Q: What does r²SCAN+rVV10 give for the reaction O-AlMe(OiPr)* + NH2 → O-AlMe(OCMe2)* + NH3 (hydrogen abstraction by a radical; following O-H* + AlMe2(OiPr) → O-AlMe(OiPr)* + CH4; the grafted Al is bonded to one O and one OH of the surface) on (101) face of α-cristobalite (SiO$_{2}$) bearing 4.9 single silanols (≡Si–OH) per square nanometre (in-plane supercell area of 1.63 nm²) (remark: not checked against measurements; depends by tenths of an eV on whether the radical is hydrogen-bonded; depends on whether the radical takes a hydrogen bond; the saddle may be that of another motion)?
A: The activation barrier (from the adsorbed state) is 0.18 eV and the transition-state energy (relative to the separated reactants) is -0.64 eV.

Task: estimate the r²SCAN ΔSCF result for F on Te's site next to a vacancy of Cd in zinc-blende CdTe (space group F-43m) (charge -1, atom: Cd with 1 F at 2.21 Å and 3 Te at 2.82 to 2.88 Å, 2.2 Å from the defect) (remark: such values missed their lab check, which had only other elements).
Answer: core-level Cd 3d binding-energy shift (relative to the perfect crystal) -0.16 eV, initial-state part of the Cd 3d shift (relative to the perfect crystal) -0.40 eV and final-state (screening) part of the Cd 3d shift (relative to the perfect crystal) 0.24 eV